Simulation summary

compound; symmetry; functional; result
HfTiNi2Cu2Ga2; P-4m2, tetragonal; r²SCAN; "nearest-neighbour Cu–Ga distance 2.54 Å; nearest-neighbour Ti–Cu distance 2.54 Å; nearest-neighbour Ni–Ga distance 2.55 Å; nearest-neighbour Ti–Ni distance 2.55 Å; nearest-neighbour Hf–Ni distance 2.64 Å"
SrFeF5; Cm, monoclinic; r2SCAN+U; "nearest-neighbour Fe–F distance 1.86 Å; nearest-neighbour Sr–F distance 2.40 Å"
RbNiCrF6; P312; r2SCAN+U; "nearest-neighbour Cr–F distance 1.92 Å; nearest-neighbour Ni–F distance 2.02 Å; nearest-neighbour Rb–F distance 2.79 Å"
CsCuS; Cmcm, orthorhombic; r2SCAN+rVV10; "nearest-neighbour Cu–S distance 2.14 Å; nearest-neighbour Cs–S distance 3.48 Å"
LiUTa2N4; P2/m, monoclinic; r²SCAN; "nearest-neighbour Ta–N distance 2.14 Å; nearest-neighbour Li–N distance 2.18 Å; nearest-neighbour U–N distance 2.27 Å"
Ba3U2P2O5; I4/mmm, tetragonal; r²SCAN; "nearest-neighbour U–O distance 2.16 Å; nearest-neighbour U–P distance 2.62 Å; nearest-neighbour Ba–O distance 2.97 Å; nearest-neighbour Ba–P distance 3.15 Å"
Rb3Ca2Br6F; I4/mmm, tetragonal; r2SCAN+rVV10; "nearest-neighbour Ca–F distance 2.15 Å; nearest-neighbour Ca–Br distance 2.84 Å; nearest-neighbour Rb–Br distance 3.32 Å"
Rb2Mg3O4; C2/c, monoclinic; r²SCAN; "nearest-neighbour Mg–O distance 1.97 Å; nearest-neighbour Rb–O distance 2.81 Å"
K2PaNp2S6; C2/m, monoclinic; r2SCAN+rVV10; "nearest-neighbour Pa–S distance 2.73 Å; nearest-neighbour Np–S distance 2.80 Å; nearest-neighbour K–S distance 3.21 Å"
Na2Ba4Tc2O11; Amm2; r²SCAN; "nearest-neighbour Tc–O distance 1.75 Å; nearest-neighbour Na–O distance 2.21 Å; nearest-neighbour Ba–O distance 2.69 Å"
LaPtP; P-6m2, hexagonal; r²SCAN; "nearest-neighbour Pt–P distance 2.44 Å; nearest-neighbour La–P distance 3.19 Å"
Na3U2NpN6; C2/m, monoclinic; r²SCAN; "nearest-neighbour U–N distance 2.24 Å; nearest-neighbour Np–N distance 2.27 Å; nearest-neighbour Na–N distance 2.65 Å"
Er2Re3Si5; P4/mnc, tetragonal; r²SCAN; "nearest-neighbour Re–Si distance 2.45 Å; nearest-neighbour Er–Si distance 2.83 Å"
Rb3Pb2US6; C2/m, monoclinic; r2SCAN+rVV10; "nearest-neighbour U–S distance 2.65 Å; nearest-neighbour Pb–S distance 2.96 Å; nearest-neighbour Rb–S distance 3.25 Å"
C30H22Fe2N4O4; P-1, triclinic; r2SCAN+rVV10; "nearest-neighbour H–C distance 1.08 Å; nearest-neighbour C–O distance 1.17 Å; nearest-neighbour N–C distance 1.19 Å; nearest-neighbour Fe–C distance 2.02 Å"
ScCu6Ga6; Immm, orthorhombic; r²SCAN; "nearest-neighbour Cu–Cu distance 2.49 Å; nearest-neighbour Cu–Ga distance 2.50 Å; nearest-neighbour Ga–Ga distance 2.59 Å; nearest-neighbour Sc–Ga distance 2.87 Å"